Simulation summary

LC-ωPBE-D3(BJ)/SMD//B3LYP-D4 predicts that the aqueous cleavage of the Si-Si bond of SiF-Si across the dimer of a nine-atom cage cut from Si(100) and capped with H (a cluster model of silicon) by water (microsolvated by 3 additional waters, in pure water, associative channel) (remark: this method missed its lab check; the change with temperature is unreliable) has a lg(k/s⁻¹) per bond from Eyring theory in pure H2O at 80 °C of -0.7 and a lg(k/s⁻¹) per bond from Eyring theory in pure H2O at 160 °C of 0.2.
r²SCAN-D4/SMD//B3LYP-D4 predicts that the aqueous MoO<sub>2</sub>(OH)-OMoO<sub>2</sub>OH + OH⁻ reaction (Mo–O cleavage, MoO<sub>3</sub> cluster model) (4 additional explicit water molecules, 1 M etchant, hydrolysis) (remark: this method missed its lab check; the change with temperature is unreliable; the metal has fewer neighbors than in many solids, so may react far more easily than its film; the metal may hold too few waters; ωB97M-V's barriers on metals are below measured ones; forms with a further bridge, which can be much lower, were left out) has a log₁₀(k<sub>TST</sub>/s⁻¹) per bond (80 °C, [etchant] = 1 M) of 5.7.
LC-ωPBE-D3(BJ)/SMD//B3LYP-D4 predicts that Si(SiH<sub>3</sub>)<sub>3</sub>-H + HF (Si-H cleavage in water, Si cluster model) (explicit solvation by 4 further H2O, 1 mol dm⁻³ etchant, by an associative mechanism) (remark: this method missed its lab check; the change with temperature is unreliable) has a log₁₀(k<sub>TST</sub>/s⁻¹) per bond (80 °C, [etchant] = 1 M) of -2.9.
PBE0-D3(BJ)/SMD//B3LYP-D4 gives the aqueous oxidation of the Si-H bond of SiH2(NH2)-H (a cluster model of hydrogen-rich nitride or polysilazane) by peracetic acid (with 3 extra water molecules treated explicitly, 1 mol L⁻¹ etchant, oxidation via a multistep mechanism) (remark: this method missed its lab check; the change with temperature is unreliable; probably overstates the barrier, as another protonated group would leave first) a log₁₀(k<sub>TST</sub>/s⁻¹) per bond (80 °C, [etchant] = 1 M) of 5.5.
ωB97M-V/C-PCM//B3LYP-D4 predicts that H<sub>3</sub>O⁺-promoted hydrolysis of the Ge–O bond of the SiGe oxide model cluster GeF<sub>3</sub>-OSiH<sub>3</sub> in water (explicit solvation by 3 further H2O, 1 mol dm⁻³ etchant, by an associative mechanism) (remark: this method missed its lab check; the change with temperature is unreliable) has a log₁₀(k<sub>TST</sub>/s⁻¹) per bond (80 °C, [etchant] = 1 M) of 2.7 and a log₁₀(k<sub>TST</sub>/s⁻¹) per bond (160 °C, [etchant] = 1 M) of 2.5.
ωB97M-V/C-PCM//B3LYP-D4 predicts that the aqueous cleavage of the Ga-O bond of Ga(OH)2(H2O)-OSn(OH)3 (a cluster model of an oxide of In, Ga, Zn or Sn, such as IGZO or ITO) by HF2⁻ (with 3 extra explicit water molecules and 1 M etchant, route where the new group first attaches to the metal) (remark: this method missed its lab check; the change with temperature is unreliable; the metal has fewer neighbors than in many solids, so may react far more easily than its film; the metal may hold too few waters; ωB97M-V's barriers on metals are below measured ones; forms with a further bridge, which can be much lower, were left out) has a log₁₀(k<sub>TST</sub>/s⁻¹) per bond (80 °C, [etchant] = 1 M) of 7.1.
r²SCAN-D4/SMD//B3LYP-D4 gives the aqueous cleavage of the Ge-O bond of Ge(OH)3-OSiH3 (a cluster model of SiGe's oxide) by HF2⁻ (2 further explicit waters, etchant at 1 mol/L, associative path) (remark: this method missed its lab check; the change with temperature is unreliable) a log₁₀(k<sub>TST</sub>/s⁻¹) per bond (80 °C, [etchant] = 1 M) of 6.9.
PBE0-D3(BJ)/SMD//B3LYP-D4 predicts that the aqueous oxidation of the Si-Si bond of Si(OH)-Si at a corner of a ten-atom cage cut from silicon and capped with H, as on a (111) face (a cluster model of silicon) by H2O2 with F⁻ (3 further explicit waters, etchant at 1 mol/L, its parts already together, multistep oxidation) (remark: this method missed its lab check; the change with temperature is unreliable) has a log10(k<sub>Eyring</sub>/s⁻¹) per bond at 80 °C with 1 mol/L pre-associated etchant of 2.1.
r²SCAN-D4/SMD//B3LYP-D4 gives the aqueous cleavage of the Si-O bond of Si(OH)3-OSi(NH2)3 (a cluster model of silicon oxynitride) by F⁻ (3 further explicit waters, etchant at 1 mol/L, associative path) (remark: this method missed its lab check; the change with temperature is unreliable) a log₁₀(k<sub>TST</sub>/s⁻¹) per bond (80 °C, [etchant] = 1 M) of 3.7.
ωB97M-V/C-PCM//B3LYP-D4 predicts that HCl-mediated Y–O bond scission in the Y<sub>2</sub>O<sub>3</sub> model cluster Y(OH)F(H<sub>2</sub>O)-OY(OH)<sub>2</sub>(H<sub>2</sub>O) in water (via initial addition of the incoming ligand to the metal, 1 M etchant as a preformed complex, 3 added explicit waters) (remark: this method missed its lab check; the metal has fewer neighbors than in many solids, so may react far more easily than its film; the metal may hold too few waters; ωB97M-V's barriers on metals are below measured ones; forms with a further bridge, which can be much lower, were left out) has a log10(k<sub>Eyring</sub>/s⁻¹) per bond at 25 °C with 1 mol/L pre-associated etchant of 0.3.
PBE0-D3(BJ)/SMD//B3LYP-D4 gives the aqueous cleavage of the Si-Si bond of SiH(OH)2-SiH3 (a cluster model of silicon) by NH2O⁻ (3 further explicit waters, etchant at 1 mol/L, associative path) (remark: this method missed its lab check; the change with temperature is unreliable) a log₁₀(k<sub>TST</sub>/s⁻¹) per bond (80 °C, [etchant] = 1 M) of 6.7.
LC-ωPBE-D3(BJ)/SMD//B3LYP-D4 predicts that Ga–O bond cleavage in Ga(OH)<sub>2</sub>(H<sub>2</sub>O)-OGa(OH)<sub>2</sub>(H<sub>2</sub>O) (a cluster model of Ga<sub>2</sub>O<sub>3</sub>) by aqueous NH<sub>2</sub>OH attacking through its O atom (with 3 extra explicit water molecules and 1 M etchant, route where the new group first attaches to the metal) (remark: this method missed its lab check; the change with temperature is unreliable; the metal has fewer neighbors than in many solids, so may react far more easily than its film; the metal may hold too few waters; ωB97M-V's barriers on metals are below measured ones; forms with a further bridge, which can be much lower, were left out) has a log₁₀(k<sub>TST</sub>/s⁻¹) per bond (80 °C, [etchant] = 1 M) of 8.4.
ωB97M-V/C-PCM//B3LYP-D4 predicts that the aqueous cleavage of the Sn-O bond of Sn(OH)3-OIn(OH)2(H2O) (a cluster model of an oxide of In, Ga, Zn or Sn, such as IGZO or ITO) by H2O2 (keeping its O-O bond) (with 3 extra explicit water molecules and 1 M etchant, route where the new group first attaches to the metal) (remark: this method missed its lab check; the change with temperature is unreliable; the metal has fewer neighbors than in many solids, so may react far more easily than its film; the metal may hold too few waters; ωB97M-V's barriers on metals are below measured ones; forms with a further bridge, which can be much lower, were left out) has a log₁₀(k<sub>TST</sub>/s⁻¹) per bond (80 °C, [etchant] = 1 M) of 4.7.
r²SCAN-D4/SMD//B3LYP-D4 predicts that the OH⁻/N(CH<sub>3</sub>)<sub>4</sub>⁺ etching of the Ge-H bond of the GeH<sub>2</sub>(GeH<sub>3</sub>)-H cluster (model for Ge) in water (explicit solvation by 3 extra waters, 1 molar etchant in preassociated form, direct channel, not via an adduct) (remark: this method missed its lab check; the change with temperature is unreliable; rough, as its top isn't a saddle; ωB97M-V's barriers for Ge and SiGe are far above those from measured etch rates) has a log10(k<sub>Eyring</sub>/s⁻¹) per bond at 80 °C with 1 mol/L pre-associated etchant of -5.7.
PBE0-D3(BJ)/SMD//B3LYP-D4 predicts that the aqueous oxidation of the Si-Ge bond of SiH2-Ge on an edge of a ten-atom cage cut from silicon and capped with H, as on a (100) face, with Si elsewhere (a cluster model of SiGe) by HO2⁻ (with 3 extra water molecules treated explicitly, 1 mol L⁻¹ etchant, oxidation via a multistep mechanism) (remark: this method missed its lab check; the change with temperature is unreliable; ωB97M-V's barriers for Ge and SiGe are far above those from measured etch rates) has a log₁₀(k<sub>TST</sub>/s⁻¹) per bond (80 °C, [etchant] = 1 M) of 4.3.
LC-ωPBE-D3(BJ)/SMD//B3LYP-D4 predicts that the aqueous cleavage of the Si-O bond of Si(OSiH3)2(OH)-OH (a cluster model of SiO2) by HF with H3PO4 (3 further explicit waters, etchant at 1 mol/L, its parts already together, associative path) (remark: this method missed its lab check; the change with temperature is unreliable) has a log10(k<sub>Eyring</sub>/s⁻¹) per bond at 80 °C with 1 mol/L pre-associated etchant of 1.6 and a log10(k<sub>Eyring</sub>/s⁻¹) per bond at 160 °C with 1 mol/L pre-associated etchant of 1.5.
r²SCAN-D4/SMD//B3LYP-D4 gives the aqueous cleavage of the Sn-O bond of Sn(OH)3-OIn(OH)2(H2O) (a cluster model of an oxide of In, Ga, Zn or Sn, such as IGZO or ITO) by HF with H3O⁺ (via initial addition of the incoming ligand to the metal, 1 M etchant as a preformed complex, 3 added explicit waters) (remark: this method missed its lab check; the metal has fewer neighbors than in many solids, so may react far more easily than its film; the metal may hold too few waters; ωB97M-V's barriers on metals are below measured ones; forms with a further bridge, which can be much lower, were left out) a log10(k<sub>Eyring</sub>/s⁻¹) per bond at 25 °C with 1 mol/L pre-associated etchant of 3.3.
DLPNO-CCSD(T)/CBS//B3LYP-D4 plus ωB97M-V/SMD solvation gives the aqueous cleavage of the Si-Sb bond of SiF3-SbH2 (a cluster model of antimony-doped silicon) by water (microsolvated by 3 additional waters, in pure water, associative channel) (remark: this method missed its lab check; the change with temperature is unreliable) a lg(k/s⁻¹) per bond from Eyring theory in pure H2O at 80 °C of 2.4 and a lg(k/s⁻¹) per bond from Eyring theory in pure H2O at 160 °C of 3.0.
r²SCAN-D4/SMD//B3LYP-D4 predicts that neutral Si–O bond hydrolysis in SiH<sub>2</sub>(GeH<sub>3</sub>)–OH (SiGe cluster model) in water (microsolvated by 3 additional waters, in pure water, associative channel) (remark: this method missed its lab check; the change with temperature is unreliable) has a lg(k/s⁻¹) per bond from Eyring theory in pure H2O at 80 °C of 0.0 and a lg(k/s⁻¹) per bond from Eyring theory in pure H2O at 160 °C of 0.8.
ωB97M-V/C-PCM//B3LYP-D4 gives the aqueous cleavage of the Si-C bond of Si(OH)F2-CH2SiH3 (a cluster model of SiC or SiCO) by F⁻ with NH4⁺ (associative mechanism, 3 additional explicit waters, preformed etchant complex at 1 mol/L) (remark: this method missed its lab check; the change with temperature is unreliable; B3LYP-D4 and ωB97M-V disagree, so the saddle may be misplaced) a log10(k<sub>Eyring</sub>/s⁻¹) per bond at 80 °C with 1 mol/L pre-associated etchant of -9.0.
r²SCAN-D4/SMD//B3LYP-D4 gives the aqueous Si(OH)<sub>2</sub>F-OSiH<sub>3</sub> + OH⁻ reaction (Si–O cleavage, SiO<sub>2</sub> cluster model) (explicit solvation by 4 further H2O, 1 mol dm⁻³ etchant, by an associative mechanism) (remark: this method missed its lab check; the change with temperature is unreliable) a log₁₀(k<sub>TST</sub>/s⁻¹) per bond (80 °C, [etchant] = 1 M) of 4.0.
LC-ωPBE-D3(BJ)/SMD//B3LYP-D4 predicts that neutral Ge–O bond hydrolysis in Ge(OH)<sub>3</sub>–OGe(OH)<sub>3</sub> (GeO<sub>2</sub> cluster model) in water (microsolvated by 2 additional waters, in pure water, associative channel) (remark: this method missed its lab check; the change with temperature is unreliable) has a lg(k/s⁻¹) per bond from Eyring theory in pure H2O at 80 °C of 1.7 and a lg(k/s⁻¹) per bond from Eyring theory in pure H2O at 160 °C of 1.7.
PBE0-D3(BJ)/SMD//B3LYP-D4 predicts that Si-C bond cleavage of the SiF<sub>3</sub>-C<sub>6</sub>H<sub>5</sub> cluster by the OH⁻ anion in aqueous solution (pristine or plasma-exposed low-k film model) (explicit solvation by 3 further H2O, 1 mol dm⁻³ etchant, by an associative mechanism) (remark: this method missed its lab check; the change with temperature is unreliable) has a log₁₀(k<sub>TST</sub>/s⁻¹) per bond (80 °C, [etchant] = 1 M) of -6.1.
LC-ωPBE-D3(BJ)/SMD//B3LYP-D4 gives the aqueous cleavage of the Ge-O bond of Ge(OH)3-OGe(OH)3 (a cluster model of GeO2) by OH⁻ (1 further explicit water, etchant at 1 mol/L, associative path) (remark: this method missed its lab check; the change with temperature is unreliable; with so few waters the barrier may be far off) a log₁₀(k<sub>TST</sub>/s⁻¹) per bond (80 °C, [etchant] = 1 M) of 7.6.
ωB97M-V/C-PCM//B3LYP-D4 predicts that the aqueous oxidation of the Si-Si bond of SiH(OH)-SiH2 in the ring SiH(OH)(SiH2)5 (a cluster model of amorphous silicon) by H2O2 (with 3 extra water molecules treated explicitly, 1 mol L⁻¹ etchant, oxidation via a multistep mechanism) (remark: this method missed its lab check; the change with temperature is unreliable) has a log₁₀(k<sub>TST</sub>/s⁻¹) per bond (80 °C, [etchant] = 1 M) of -3.0.
LC-ωPBE-D3(BJ)/SMD//B3LYP-D4 predicts that the aqueous cleavage of the B-N bond of B(NH2)2-NHB(NH2)2 (a cluster model of boron nitride) by F⁻ (3 further explicit waters, etchant at 1 mol/L, associative path) (remark: this method missed its lab check; the change with temperature is unreliable) has a log₁₀(k<sub>TST</sub>/s⁻¹) per bond (80 °C, [etchant] = 1 M) of -7.7.
PBE0-D3(BJ)/SMD//B3LYP-D4 gives the aqueous cleavage of the Si-N bond of Si(OPO(OH)2)(OH)2-NHSiH3 (a cluster model of nitride in phosphoric acid) by H2PO4⁻ (explicit solvation by 3 further H2O, 1 mol dm⁻³ etchant, by an associative mechanism) (remark: this method missed its lab check; the change with temperature is unreliable; ωB97M-V's Si-N barriers are far below those from measured etch rates) a log₁₀(k<sub>TST</sub>/s⁻¹) per bond (80 °C, [etchant] = 1 M) of 7.0 and a log₁₀(k<sub>TST</sub>/s⁻¹) per bond (160 °C, [etchant] = 1 M) of 7.9.
r²SCAN-D4/SMD//B3LYP-D4 gives the silicon nitride wet-etch step in which water, aided by NH<sub>3</sub>, cleaves the Si-N bond of the model cluster Si(OH)<sub>2</sub>F-NHSiH<sub>3</sub> in aqueous solution (explicit solvation by 3 further H2O, 1 mol dm⁻³ etchant, by an associative mechanism) (remark: this method missed its lab check; the change with temperature is unreliable; ωB97M-V's Si-N barriers are far below those from measured etch rates) a log₁₀(k<sub>TST</sub>/s⁻¹) per bond (80 °C, [etchant] = 1 M) of 6.5.
LC-ωPBE-D3(BJ)/SMD//B3LYP-D4 predicts that the aqueous cleavage of the Si-O bond of SiF-O at a bridgehead of the cage Si(OSiH2O)3SiH (a cluster model of SiO2) by F⁻ (explicit solvation by 3 further H2O, 1 mol dm⁻³ etchant, by an associative mechanism) (remark: this method missed its lab check; the change with temperature is unreliable) has a log₁₀(k<sub>TST</sub>/s⁻¹) per bond (80 °C, [etchant] = 1 M) of 2.1.
ωB97M-V/C-PCM//B3LYP-D4 gives Si–O bond cleavage in Si(OSiH<sub>3</sub>)<sub>3</sub>-OSiH<sub>3</sub> (SiO<sub>2</sub> cluster model) by HO<sub>2</sub>⁻ in aqueous solution with the anion's O–O bond left intact (explicit solvation by 3 further H2O, 1 mol dm⁻³ etchant, by an associative mechanism) (remark: this method missed its lab check; the change with temperature is unreliable) a log₁₀(k<sub>TST</sub>/s⁻¹) per bond (80 °C, [etchant] = 1 M) of 3.4.
DLPNO-CCSD(T)/CBS//B3LYP-D4 plus ωB97M-V/SMD solvation predicts that the oxidation of the Si–Si bond in the silicon cluster model SiH(OH)<sub>2</sub>-SiH<sub>3</sub> by ClO⁻ in aqueous solution (with 3 extra water molecules treated explicitly, 1 mol L⁻¹ etchant, oxidation via a multistep mechanism) (remark: this method missed its lab check; the change with temperature is unreliable; only the oxidant's O transfer was searched, and its Cl transfer may be much faster) has a log₁₀(k<sub>TST</sub>/s⁻¹) per bond (80 °C, [etchant] = 1 M) of 5.7.
LC-ωPBE-D3(BJ)/SMD//B3LYP-D4 gives the Si(GeH<sub>3</sub>)<sub>3</sub>-H + ClO⁻ reaction (Si-H oxidation in water, cluster model of SiGe) (with 3 extra water molecules treated explicitly, 1 mol L⁻¹ etchant, oxidation via a multistep mechanism) (remark: this method missed its lab check; the change with temperature is unreliable; only the oxidant's O transfer was searched, and its Cl transfer may be much faster) a log₁₀(k<sub>TST</sub>/s⁻¹) per bond (80 °C, [etchant] = 1 M) of -7.6.